{"formula": "SnPdSe3", "sg": "C2/m, #12", "xc": "r2SCAN+rVV10", "energy separation ΔE to the next valence band [eV]": 0.40}
{"formula": "YSr2SbO6", "sg": "Fm-3m, #225", "xc": "DFT-r2SCAN", "energy separation ΔE to the next valence band [eV]": 0.00}
{"formula": "B2 BaS", "xc": "r2SCAN+rVV10", "energy separation ΔE to the next valence band [eV]": 0.00}
{"formula": "Hf2ON2", "sg": "P1, #1", "xc": "DFT-r2SCAN", "energy separation ΔE to the next valence band [eV]": 0.12}
{"formula": "CsAsTeO6", "sg": "P312, #149", "xc": "DFT-r2SCAN", "energy separation ΔE to the next valence band [eV]": 0.02}
{"formula": "K3ScU2O9", "sg": "P-3m1", "xc": "DFT-r2SCAN", "energy separation ΔE to the next valence band [eV]": 0.14}
{"formula": "CdMgS2", "sg": "R3m, #160", "xc": "DFT-r2SCAN", "energy separation ΔE to the next valence band [eV]": 0.00}
{"formula": "RbTeS3", "sg": "P-1, #2", "xc": "r2SCAN+rVV10", "energy separation ΔE to the next valence band [eV]": 0.13}
{"formula": "Zn6Ba3Si4TeO20", "sg": "C2/m, #12", "xc": "DFT-r2SCAN", "energy separation ΔE to the next valence band [eV]": 0.21}
{"formula": "BiSmK2Se4", "sg": "P2/m, #10", "xc": "r2SCAN+rVV10", "energy separation ΔE to the next valence band [eV]": 0.20}
{"formula": "MgBaH4", "sg": "Cmcm, #63", "xc": "DFT-r2SCAN", "energy separation ΔE to the next valence band [eV]": 1.50}
{"formula": "K3AsSe4", "sg": "Pnma, #62", "xc": "r2SCAN+rVV10", "energy separation ΔE to the next valence band [eV]": 0.00}